Si0.5Ge0.5(100)-(2 × 1) with singly H-capped dimer atoms and 1.6 × 10¹⁴ cm⁻² of H replaced by Cl, recoil ejection of SiCl from the surface, SiCl with 3 Si-Ge bonds to the surface given 8.05 eV of translational energy straight out along the normal, its Si starting 1.94 Å under the highest atom, single run in a 1.22 nm² cell at 0 K
functional: r2SCAN molecular dynamics
rise of the SiCl (at 10.32 fs): 0.50 Å
rise of the SiCl (at 23.74 fs): 1.07 Å
rise of the SiCl (at 36.57 fs): 1.52 Å
rise of the SiCl (at 54.17 fs): 2.03 Å
rise of the SiCl (at 73.97 fs): 2.51 Å
rise of the SiCl (at 98.17 fs): 3.01 Å